Compound	Symmetry	Theory	Remark	E_mix (ref. KLaSSe and KLaSTe, both R3m) [meV/atom]
monoclinic K3 La3 S3 Se2 Te1	Cm, no. 8	HSE06	doubtful: it includes the strain energy of another functional's geometry	3.902